Simulation summary

MgO [Fm-3m], C on O's site, neutral, 2 unpaired electrons
functional: r2SCAN meta-GGA
nearest-neighbor C–Mg distance (6 Mg atoms): 2.17 Å
radial force constant k_r between C and each of its 6 nearest Mg neighbours: 4.4 eV/Å²